| crystal | symmetry | method | calculated E_gap [eV] |
|---|---|---|---|
| orthorhombic TaMoIr2Co4 | Cmmm | BEEF-vdW | 0.00 |